{"formula": "amorphous mixed oxide of indium, gallium and zinc in the atomic proportions 10:1:1", "case": "H atom (neighbours In at 1.89 Å (which has 4 O), In at 2.13 Å (5 O); nearest O at 2.48 and 2.48 Å) at an O vacancy holding one H (charge -1; as H on metal; the missing O was bonded to 3 In and 1 Ga; nearest metals In at 1.8 Å, Ga at 1.9 Å, In at 2.4 Å, In at 2.8 Å and In at 3.4 Å)", "xc": "HSE06 on r²SCAN geometries", "remark": "such values missed their lab check, which had only other elements; a learned potential made the glass; it may ionize in a larger cell; metals trap two of the electrons, and in HSE06 such forms are almost never as stable as charge +1", "²H quadrupole coupling C_Q (eQV_zz/h) [MHz]": 0.035, "EFG asymmetry parameter η": 0.57}
{"formula": "amorphous ternary oxide containing gallium and zinc in a mole ratio of 1 to 2", "case": "H atom (neighbours Ga at 1.68 Å (which has 3 O), Zn at 1.73 Å (3 O); nearest O at 2.62 and 2.77 Å) at an O vacancy with one H 4.0 Å away (charge -1; as H on metal; the missing O was bonded to 1 Ga and 2 Zn; the metals nearest to the vacant site are Zn at 1.4 Å, Zn at 1.7 Å, Ga at 2.1 Å, Ga at 3.1 Å and Zn at 3.2 Å)", "xc": "HSE06 on r²SCAN geometries", "remark": "such values missed their lab check, which had only other elements; a learned potential made the glass; metals trap two of the electrons, and in HSE06 such forms are almost never as stable as charge +1", "²H quadrupole coupling C_Q (eQV_zz/h) [MHz]": 0.076, "EFG asymmetry parameter η": 0.24}
{"formula": "amorphous mixed oxide of indium, gallium and zinc in the atomic proportions 1:2:1", "case": "H atom (neighbours Ga at 1.61 Å (which has 3 O), In at 2.00 Å (5 O); nearest O at 2.59 and 2.68 Å) at an O vacancy holding one H (charge +1; as H on metal; the missing O was bonded to 1 In and 2 Ga; nearest metals Ga at 1.9 Å, In at 2.1 Å, Ga at 2.4 Å, Zn at 2.8 Å and In at 3.6 Å)", "xc": "HSE06 on r²SCAN geometries", "remark": "such values missed their lab check, which had only other elements; a learned potential made the glass", "²H quadrupole coupling C_Q (eQV_zz/h) [MHz]": 0.076, "EFG asymmetry parameter η": 0.33}
{"formula": "InGaZnO4 (amorphous)", "case": "H atom (neighbours Zn at 1.62 Å (which has 3 O), In at 1.91 Å (4 O); nearest O at 2.45 and 2.58 Å) at an O vacancy with one H 4.0 Å away (charge -1; as H on metal; the missing O was bonded to 1 In, 1 Ga and 1 Zn; the metals nearest to the vacant site are Ga at 1.4 Å, In at 1.7 Å, Zn at 2.2 Å, Zn at 3.3 Å and In at 3.5 Å)", "xc": "r2SCAN meta-GGA", "remark": "such values missed their lab check, which had only other elements; a learned potential made the glass; metals trap two of the electrons, and in HSE06 such forms are almost never as stable as charge +1", "²H quadrupole coupling C_Q (eQV_zz/h) [MHz]": 0.093, "EFG asymmetry parameter η": 0.02}
{"formula": "amorphous ternary oxide containing indium and gallium in a mole ratio of 1 to 2", "case": "H atom (neighbours Ga at 1.53 Å (which has 3 O); nearest O at 2.24 and 2.69 Å) at an O vacancy holding one H (charge -1; as H on metal; the missing O was bonded to 3 Ga; nearest metals Ga at 1.6 Å, In at 2.2 Å, Ga at 2.3 Å, Ga at 2.9 Å and Ga at 3.4 Å)", "xc": "LAK on r²SCAN geometries", "remark": "such values missed their lab check, which had only other elements; a learned potential made the glass; metals trap two of the electrons, and in HSE06 such forms are almost never as stable as charge +1", "²H quadrupole coupling C_Q (eQV_zz/h) [MHz]": 0.086, "EFG asymmetry parameter η": 0.06}
{"formula": "amorphous ternary oxide containing indium and gallium in a mole ratio of 2 to 1", "case": "H atom (neighbours Ga at 1.57 Å (which has 3 O), In at 2.07 Å (5 O); nearest O at 2.52 and 2.52 Å) at interstitial H (charge -1; as H on metal; nearest metals Ga at 1.6 Å, In at 2.1 Å, In at 2.6 Å, In at 3.2 Å and In at 3.5 Å)", "xc": "r2SCAN meta-GGA", "remark": "such values missed their lab check, which had only other elements; a learned potential made the glass; usually not the lowest form at this charge", "²H quadrupole coupling C_Q (eQV_zz/h) [MHz]": 0.081, "EFG asymmetry parameter η": 0.18}
{"formula": "amorphous mixed oxide of indium, gallium and zinc in the atomic proportions 2:1:2", "case": "H atom (neighbours Ga at 1.52 Å (which has 3 O), In at 2.15 Å (5 O); nearest O at 2.23 and 2.49 Å) at an O vacancy with one H 3.5 Å away (charge -1; as H on metal; the missing O was bonded to 1 In, 1 Ga and 1 Zn; the metals nearest to the vacant site are Zn at 1.7 Å, In at 1.9 Å, In at 2.4 Å, Zn at 3.3 Å and In at 3.4 Å)", "xc": "LAK on r²SCAN geometries", "remark": "such values missed their lab check, which had only other elements; a learned potential made the glass; it may ionize in a larger cell; metals trap two of the electrons, and in HSE06 such forms are almost never as stable as charge +1", "²H quadrupole coupling C_Q (eQV_zz/h) [MHz]": 0.105, "EFG asymmetry parameter η": 0.13}
{"formula": "amorphous In-Ga-Zn oxide (In:Ga:Zn = 2:1:3)", "case": "H atom (neighbours Zn at 1.65 Å (which has 3 O), Zn at 1.73 Å (4 O); nearest O at 2.20 and 2.61 Å) at interstitial H (charge -1; as H on metal; nearest metals Zn at 1.6 Å, Zn at 1.7 Å, Ga at 2.5 Å, Zn at 2.5 Å and Ga at 3.0 Å)", "xc": "r2SCAN meta-GGA", "remark": "such values missed their lab check, which had only other elements; a learned potential made the glass; usually not the lowest form at this charge", "²H quadrupole coupling C_Q (eQV_zz/h) [MHz]": 0.042, "EFG asymmetry parameter η": 0.81}
{"formula": "amorphous ternary oxide containing indium and zinc in a mole ratio of 5 to 1", "case": "H atom (neighbours In at 1.80 Å (which has 4 O); nearest O at 2.40 and 2.69 Å; H at 1.46 Å) at two interstitial H from a split H2 (charge 0; as one H on metal and a hydroxyl; the metals nearest to either H are In at 1.8 Å, Zn at 2.3 Å, In at 2.6 Å, In at 2.8 Å and In at 3.2 Å)", "xc": "r2SCAN meta-GGA", "remark": "such values missed their lab check, which had only other elements; a learned potential made the glass", "²H quadrupole coupling C_Q (eQV_zz/h) [MHz]": 0.043, "EFG asymmetry parameter η": 0.42}
{"formula": "amorphous In-Zn oxide (In:Zn = 2:1)", "case": "H atom (of a hydroxyl; nearest O at 0.989 and 1.77 Å; its O has In at 2.07 Å (which has 5 O), In at 2.15 Å (6 O)) at interstitial H (charge +1; as a hydroxyl; nearest metals Zn at 2.4 Å, In at 2.6 Å, In at 2.7 Å, In at 2.7 Å and Zn at 3.0 Å)", "xc": "LAK on r²SCAN geometries", "remark": "such values missed their lab check, which had only other elements; a learned potential made the glass; includes a lasting rearrangement of the glass", "²H quadrupole coupling C_Q (eQV_zz/h) [MHz]": 0.216, "EFG asymmetry parameter η": 0.07}
{"formula": "amorphous In-Ga-Zn oxide (In:Ga:Zn = 1:3:2)", "case": "H atom (of a hydroxyl; nearest O at 0.969 and 2.82 Å; its O has Ga at 1.86 Å (which has 4 O), Zn at 2.07 Å (5 O)) at interstitial H (charge -1; as a hydroxyl; nearest metals Ga at 2.3 Å, Zn at 2.5 Å, Zn at 3.0 Å, In at 3.2 Å and Zn at 3.4 Å)", "xc": "r2SCAN meta-GGA", "remark": "such values missed their lab check, which had only other elements; a learned potential made the glass; metals trap two of the electrons, and in HSE06 such forms are almost never as stable as charge +1", "²H quadrupole coupling C_Q (eQV_zz/h) [MHz]": 0.292, "EFG asymmetry parameter η": 0.09}
{"formula": "amorphous mixed oxide of indium, gallium and zinc in the atomic proportions 3:1:1", "case": "H atom (of a hydroxyl; nearest O at 0.975 and 2.01 Å; its O has In at 2.10 Å (which has 5 O), Zn at 2.24 Å (4 O), In at 2.28 Å (6 O)) at interstitial H (charge -1; as a hydroxyl; nearest metals Ga at 2.5 Å, In at 2.6 Å, In at 2.7 Å, Zn at 2.8 Å and In at 2.8 Å)", "xc": "LAK on r²SCAN geometries", "remark": "such values missed their lab check, which had only other elements; a learned potential made the glass; it may ionize in a larger cell; metals trap two of the electrons, and in HSE06 such forms are almost never as stable as charge +1", "²H quadrupole coupling C_Q (eQV_zz/h) [MHz]": 0.261, "EFG asymmetry parameter η": 0.02}
{"formula": "amorphous ternary oxide containing indium and gallium in a mole ratio of 1 to 1", "case": "H atom (of a hydroxyl; nearest O at 0.976 and 1.96 Å; its O has In at 2.18 Å (which has 5 O), In at 2.18 Å (6 O), In at 2.39 Å (6 O)) at interstitial H (charge +1; as a hydroxyl; nearest metals In at 2.5 Å, In at 2.6 Å, In at 2.7 Å, Ga at 2.8 Å and Ga at 2.8 Å)", "xc": "HSE06 on r²SCAN geometries", "remark": "such values missed their lab check, which had only other elements; a learned potential made the glass; includes a lasting rearrangement of the glass", "²H quadrupole coupling C_Q (eQV_zz/h) [MHz]": 0.263, "EFG asymmetry parameter η": 0.05}
{"formula": "amorphous Ga-Zn oxide (Ga:Zn = 1:1)", "case": "H atom (neighbours Zn at 1.65 Å (which has 3 O), Zn at 1.72 Å (3 O); nearest O at 2.84 and 2.85 Å) at interstitial H (charge -1; as H on metal; nearest metals Zn at 1.7 Å, Zn at 1.7 Å, Zn at 3.2 Å, Ga at 3.3 Å and Ga at 3.3 Å)", "xc": "HSE06 on r²SCAN geometries", "remark": "such values missed their lab check, which had only other elements; a learned potential made the glass; usually not the lowest form at this charge", "²H quadrupole coupling C_Q (eQV_zz/h) [MHz]": 0.061, "EFG asymmetry parameter η": 0.52}
{"formula": "In2O3 (amorphous)", "case": "H atom (neighbours In at 1.85 Å (which has 5 O), In at 2.02 Å (5 O); nearest O at 2.58 and 2.62 Å) at an O vacancy holding one H (charge +1; as H on metal; the missing O was bonded to 4 In; nearest metals In at 2.3 Å, In at 2.4 Å, In at 2.5 Å, In at 2.5 Å and In at 3.0 Å)", "xc": "r2SCAN meta-GGA", "remark": "such values missed their lab check, which had only other elements; a learned potential made the glass", "²H quadrupole coupling C_Q (eQV_zz/h) [MHz]": 0.062, "EFG asymmetry parameter η": 0.11}
{"formula": "amorphous ternary oxide containing indium and zinc in a mole ratio of 1 to 2", "case": "H atom (neighbours In at 1.88 Å (which has 4 O), Zn at 2.00 Å (4 O), In at 2.24 Å (5 O); nearest O at 2.51 and 2.54 Å) at interstitial H (charge -1; as H on metal; nearest metals In at 1.9 Å, Zn at 2.0 Å, In at 2.2 Å, In at 3.2 Å and In at 3.2 Å)", "xc": "HSE06 on r²SCAN geometries", "remark": "such values missed their lab check, which had only other elements; a learned potential made the glass; usually not the lowest form at this charge; the sign means little, as η is near 1", "²H quadrupole coupling C_Q (eQV_zz/h) [MHz]": 0.034, "EFG asymmetry parameter η": 0.95}
{"formula": "amorphous ternary oxide containing gallium and zinc in a mole ratio of 5 to 1", "case": "H atom (of a hydroxyl; nearest O at 0.970 and 2.35 Å; its O has Ga at 2.01 Å (which has 4 O), Ga at 2.01 Å (3 O)) at interstitial H (charge -1; as a hydroxyl; nearest metals Ga at 2.4 Å, Ga at 2.5 Å, Ga at 2.6 Å, Ga at 3.1 Å and Ga at 3.2 Å)", "xc": "r2SCAN meta-GGA", "remark": "such values missed their lab check, which had only other elements; a learned potential made the glass; metals trap two of the electrons; includes a lasting rearrangement of the glass", "²H quadrupole coupling C_Q (eQV_zz/h) [MHz]": 0.289, "EFG asymmetry parameter η": 0.04}
{"formula": "amorphous mixed oxide of indium, gallium and zinc in the atomic proportions 3:1:2", "case": "H atom (neighbours In at 1.96 Å (which has 5 O), In at 2.25 Å (5 O), In at 2.37 Å (5 O); nearest O at 2.64 and 2.67 Å) at an O vacancy holding two H (charge +2; as one H on metal and a hydroxyl; the missing O was bonded to 4 In; nearest metals In at 2.1 Å, In at 2.3 Å, In at 2.3 Å, In at 2.6 Å and Ga at 3.5 Å)", "xc": "HSE06 on r²SCAN geometries", "remark": "such values missed their lab check, which had only other elements; a learned potential made the glass", "²H quadrupole coupling C_Q (eQV_zz/h) [MHz]": 0.028, "EFG asymmetry parameter η": 0.25}
{"formula": "amorphous ternary oxide containing indium and zinc in a mole ratio of 1 to 3", "case": "H atom (of a hydroxyl; nearest O at 1.017 and 3.07 Å; its O has Zn at 1.97 Å (which has 4 O), Zn at 2.00 Å (4 O), Zn at 2.05 Å (4 O); H at 1.30 Å) at two interstitial H from a split H2 (charge 0; as one H on metal and a hydroxyl; the metals nearest to either H are Zn at 1.6 Å, Zn at 2.3 Å, Zn at 2.4 Å, Zn at 2.4 Å and Zn at 2.6 Å)", "xc": "HSE06 on r²SCAN geometries", "remark": "such values missed their lab check, which had only other elements; a learned potential made the glass", "²H quadrupole coupling C_Q (eQV_zz/h) [MHz]": 0.172, "EFG asymmetry parameter η": 0.01}
{"formula": "amorphous In-Ga-Zn oxide (In:Ga:Zn = 5:1:6)", "case": "H atom (neighbours Zn at 1.69 Å (which has 4 O), Zn at 1.93 Å (4 O), In at 2.27 Å (5 O); nearest O at 2.54 and 2.60 Å) at interstitial H (charge -1; as H on metal; nearest metals Zn at 1.7 Å, Zn at 1.9 Å, In at 2.3 Å, Zn at 2.5 Å and Zn at 3.1 Å)", "xc": "r2SCAN meta-GGA", "remark": "such values missed their lab check, which had only other elements; a learned potential made the glass; usually not the lowest form at this charge; includes a lasting rearrangement of the glass", "²H quadrupole coupling C_Q (eQV_zz/h) [MHz]": 0.042, "EFG asymmetry parameter η": 0.41}
{"formula": "amorphous In-Ga-Zn oxide (In:Ga:Zn = 1:4:1)", "case": "H atom (of a hydroxyl; nearest O at 0.993 and 1.61 Å; its O has Ga at 1.84 Å (which has 5 O), Zn at 1.93 Å (4 O)) at interstitial H (charge +1; as a hydroxyl; nearest metals Zn at 2.5 Å, Ga at 2.5 Å, Ga at 2.6 Å, Zn at 2.6 Å and Ga at 2.7 Å)", "xc": "r2SCAN meta-GGA", "remark": "such values missed their lab check, which had only other elements; a learned potential made the glass", "²H quadrupole coupling C_Q (eQV_zz/h) [MHz]": 0.199, "EFG asymmetry parameter η": 0.10}
{"formula": "amorphous mixed oxide of indium, gallium and zinc in the atomic proportions 5:1:3", "case": "H atom (of a hydroxyl; nearest O at 0.997 and 1.72 Å; its O has Zn at 2.02 Å (which has 4 O), Zn at 2.03 Å (4 O), Zn at 2.08 Å (4 O)) at interstitial H (charge +1; as a hydroxyl; nearest metals Zn at 2.3 Å, Zn at 2.4 Å, Zn at 2.6 Å, In at 2.8 Å and Zn at 3.0 Å)", "xc": "HSE06 on r²SCAN geometries", "remark": "such values missed their lab check, which had only other elements; a learned potential made the glass", "²H quadrupole coupling C_Q (eQV_zz/h) [MHz]": 0.203, "EFG asymmetry parameter η": 0.03}
{"formula": "amorphous ternary oxide containing gallium and zinc in a mole ratio of 2 to 1", "case": "H atom (neighbours Ga at 1.54 Å (which has 3 O); nearest O at 2.80 and 2.87 Å) at interstitial H (charge -1; as H on metal; nearest metals Ga at 1.5 Å, Ga at 3.3 Å, Zn at 3.3 Å, Ga at 3.3 Å and Ga at 3.4 Å)", "xc": "r2SCAN meta-GGA", "remark": "such values missed their lab check, which had only other elements; a learned potential made the glass; usually not the lowest form at this charge; includes a lasting rearrangement of the glass", "²H quadrupole coupling C_Q (eQV_zz/h) [MHz]": 0.079, "EFG asymmetry parameter η": 0.03}
{"formula": "amorphous ternary oxide containing indium and gallium in a mole ratio of 3 to 1", "case": "H atom (neighbours In at 1.86 Å (which has 5 O), In at 2.36 Å (5 O); nearest O at 2.73 and 2.75 Å) at an O vacancy holding one H (charge +1; as H on metal; the missing O was bonded to 3 In and 1 Ga; nearest metals In at 2.0 Å, In at 2.4 Å, Ga at 2.5 Å, In at 2.6 Å and In at 2.8 Å)", "xc": "r2SCAN meta-GGA", "remark": "such values missed their lab check, which had only other elements; a learned potential made the glass; includes a lasting rearrangement of the glass", "²H quadrupole coupling C_Q (eQV_zz/h) [MHz]": 0.034, "EFG asymmetry parameter η": 0.18}